r2SCAN+rVV10 run on Cs7O2Te (I4/mmm) finished: E_exf = 9.0 meV/Å^2
r2SCAN run on ZrSiSe (P4/nmm) finished: rigidity modulus = 59 GPa, modulus of elasticity = 143 GPa
r2SCAN run on CaY7Ag2GeSi6As3 (Cm), neutral Y vacancy finished: vacancy-induced change in total magnetic moment = 0.00 μB
HSE06 run on Ti(PO3NH3)(PO4) (P3) finished: calculated Eg (direct) = 4.90 eV
r2SCAN run on SrErPt4 (F-43m) finished: atomic volume = 19.1 A^3/atom
r2SCAN+U+rVV10 run on Cu2Sc2O5 (Pna21), (110) face finished: surface energy per unit area = 1.40 J/m²
PBEsol run on NbMoAs2S4 (P21/c), (001) face finished: surface energy per unit area = 0.06 J/m²
r2SCAN run on CuAlBPN4 (I-4) finished: calculated density = 4.56 g/cm^3, formation energy with respect to competing phases = 135 meV atom⁻¹, cohesion energy = 5.30 eV/atom
r2SCAN+rVV10 run on CuAlSiTe4 (I-4) finished: calculated density = 5.13 g/cm^3, cohesion energy = 3.50 eV/atom [measured: CuAlSiTe4 (tetragonal): density 4.86 g/cm³ (calculated from X-ray cell)]
r2SCAN+rVV10 run on Pd9As8 (Fm-3m), (210) face finished: work function Φ = 4.93 eV
r2SCAN run on Y2Pd6B (R-3m), (21-31) face finished: surface energy per unit area = 1.52 J/m²
r2SCAN run on Cu3Sc2InO6 (P63/mcm), (11-20) surface finished: surface energy per unit area = 0.86 J/m²
r2SCAN run on Pa2ZrN3 (P63/mmc), (10-10) face (remark: on (10−10), next to Pa) finished: dissociation barrier of adsorbed N2 (r2SCAN) = 0.68 eV, r2SCAN final-state (FS) energy of N2 split into neighbouring adsorbates = -7.44 eV, DFT-r2SCAN transition-state energy for bond cleavage in N2 = -3.220 eV
r2SCAN run on BaZrP2 (I4/mcm) finished: calculated density = 4.40 g/cm^3, formation energy with respect to competing phases = 302 meV atom⁻¹, cohesion energy = 4.72 eV/atom
HSE06 run on Ba3Sb2O8 (R-3m) finished: calculated bandgap = 4.67 eV
r2SCAN+rVV10 run on Po4O4(SeO3)(TeO3)3 (P1) finished: rigidity modulus = 29 GPa, modulus of elasticity = 76 GPa
HSE06 run on LiTlCuInS4 (I-4) finished: calculated Eg (direct) = 1.25 eV, calculated band-gap energy (incl. SOC) = 1.26 eV
r2SCAN run on SrLaZnTaO6 (P21), (012) surface finished: surface energy per unit area = 1.27 J/m²
a learned potential, on a structure that the potential relaxed and DFT didn't run on Ca3MoTc4O20 (C2/c) finished: V_MLIP (MLIP-relaxed geometry, not DFT-relaxed) = 14.35 A^3/atom, MLIP formation energy (MLIP-relaxed structure, no DFT relaxation) = -1.958 eV/atom, ML-potential decomposition energy (negative if stable, structure relaxed by the potential and not by DFT) = 46 meV atom⁻¹
r2SCAN+rVV10 run on WTeSe (R3m) finished: E_form = -0.32 eV/atom
r2SCAN+rVV10 run on Sn2Ta2O7 (P1) finished: calculated density = 7.52 g/cm^3, cohesion energy = 6.46 eV/atom [measured: Sn2Ta2O7 (sukulaite, Fd-3m): density 8.33 g/cm³ (synthetic)]
r2SCAN run on HgAl2SiO6 (C2) finished: rigidity modulus = 69 GPa, modulus of elasticity = 178 GPa
r2SCAN+rVV10 run on BiI3-type VBr3 finished: atomic volume = 27.3 A^3/atom
r2SCAN run on Ag2SiO3 (C2/c) finished: E_form = -1.57 eV/atom
r2SCAN run on NaZrIr5Si2 (P4/mmm) finished: rigidity modulus = 98 GPa, modulus of elasticity = 245 GPa
r2SCAN run on YHfTi2Ta3N10 (Amm2) finished: E_form = -1.49 eV/atom
r2SCAN run on ThNi2Si2 (I4/mmm), (001) face, NSP calculation finished: surface energy per unit area = 1.91 J/m²
r2SCAN+rVV10 run on HfSe3 (P21/m) finished: E_form = -1.18 eV/atom
r2SCAN run on BiHf15Zr7Ge7O60 (Cm) finished: E_form = -3.22 eV/atom
r2SCAN run on RuOsP (Pnma) finished: atomic volume = 13.3 A^3/atom
r2SCAN run on Lu6Fe4Pd5 (Cmmm), (010) face finished: surface energy per unit area = 1.37 J/m²
r2SCAN run on PaCo2Si2 (I4/mmm) finished: atomic volume = 14.7 A^3/atom